Computed values

| compound | system | method | substitutional energy [eV] |
|---|---|---|---|
| OII-HfO2 | substitutional Si impurity at the Hf site, 1/16 substitution | r2SCAN+D3(BJ)-ATM | 4.08 |